Computed values

At the LAK on r2SCAN geometries level, an O atom (bonded to 4 In; 2.54 Å from the defect) at interstitial H (charge -1; as H on metal; nearest metals Zn at 1.7 Å, In at 2.0 Å, Ga at 2.5 Å, Zn at 3.0 Å and In at 3.1 Å) in amorphous multicomponent oxide with In, Ga and Zn cations in a mole ratio of 4:2:3 (remark: such values missed their lab check; a learned potential made the glass; usually not the lowest form at this charge; includes a lasting rearrangement of the glass) shows a nuclear quadrupole coupling constant C_Q of ¹⁷O of 2.00 MHz.
According to HSE06 on r2SCAN geometries, an O atom (bonded to 3 In and 1 Zn at 1.99 to 2.27 Å) in a-In-Zn-O (cation ratio In:Zn = 1:2) (defect-free, quenched sample 2) (remark: such values missed their lab check; a learned potential made the glass; the sign means little, as η is near 1) has a nuclear quadrupole coupling constant C_Q of ¹⁷O of -1.86 MHz.
At the HSE06 on r2SCAN geometries level, an O atom (bonded to 2 In and 1 Ga; 2.83 Å from the defect) at an O vacancy (charge 0; the missing O was bonded to 1 In and 2 Ga; nearest metals In at 1.5 Å, Ga at 1.7 Å, Ga at 2.8 Å, Zn at 3.2 Å and Zn at 3.3 Å) in amorphous multicomponent oxide with In, Ga and Zn cations in a mole ratio of 2:1:1 (remark: such values missed their lab check; a learned potential made the glass) shows a nuclear quadrupole coupling constant C_Q of ¹⁷O of -4.11 MHz.
According to LAK on r2SCAN geometries, an O atom (bonded to 1 In, 1 Ga and 1 Zn; 2.92 Å from the defect) at an O vacancy holding two H (charge +2; as one H on metal and a hydroxyl; the missing O was bonded to 2 In and 1 Ga; nearest metals Ga at 1.7 Å, In at 2.1 Å, Zn at 3.2 Å, In at 3.3 Å and Zn at 3.4 Å) in amorphous In-Ga-Zn oxide (In:Ga:Zn = 5:1:6) (remark: such values missed their lab check; a learned potential made the glass) has a nuclear quadrupole coupling constant C_Q of ¹⁷O of 4.04 MHz.
According to r2SCAN, an O atom (bonded to 2 In and 1 Ga; 3.44 Å from the defect) (the higher in coupling of 2 such) at an O vacancy (charge 0; the missing O was bonded to 1 In and 2 Ga; nearest metals Ga at 2.0 Å, In at 2.0 Å, Ga at 2.7 Å, Ga at 3.2 Å and In at 3.5 Å) in a-In-Ga-O (cation ratio In:Ga = 3:1) (remark: such values missed their lab check; a learned potential made the glass) has a nuclear quadrupole coupling constant C_Q of ¹⁷O of 5.62 MHz and an electric field gradient asymmetry parameter of 0.74.
According to r2SCAN, an O atom (bonded to 1 Ga and 2 Zn; 2.98 Å from the defect) at interstitial H (charge -1; as H on metal; nearest metals Zn at 1.7 Å, Zn at 1.7 Å, Ga at 3.3 Å, Zn at 3.5 Å and In at 3.7 Å) in low-density a-InGaZnO4 model with ρ = 5.53 g·cm⁻³ (remark: such values missed their lab check; a learned potential made the glass; usually not the lowest form at this charge) has a nuclear quadrupole coupling constant C_Q of ¹⁷O of 4.69 MHz and an electric field gradient asymmetry parameter of 0.52.
At the r2SCAN level, an O atom (bonded to 3 In and 1 Ga; 3.83 Å from the defect) at interstitial H (charge -1; as H on metal; nearest metals In at 1.8 Å, In at 2.0 Å, Ga at 3.2 Å, In at 3.3 Å and Zn at 3.5 Å) in amorphous multicomponent oxide with In, Ga and Zn cations in a mole ratio of 10:1:1 (remark: such values missed their lab check; a learned potential made the glass; usually not the lowest form at this charge) shows a nuclear quadrupole coupling constant C_Q of ¹⁷O of 1.51 MHz and an electric field gradient asymmetry parameter of 0.87.
At the r2SCAN level, an O atom (bonded to 3 In and 1 Zn; 3.38 Å from the defect) at interstitial H (charge -1; as a hydroxyl; nearest metals In at 2.5 Å, Zn at 2.6 Å, In at 2.7 Å, In at 2.9 Å and In at 2.9 Å) in amorphous In-Zn oxide (In:Zn = 2:1) (remark: such values missed their lab check; a learned potential made the glass; it may ionize in a larger cell; metals trap two of the electrons, and in HSE06 such forms are almost never as stable as charge +1; includes a lasting rearrangement of the glass) shows a nuclear quadrupole coupling constant C_Q of ¹⁷O of 3.92 MHz and an electric field gradient asymmetry parameter of 0.12.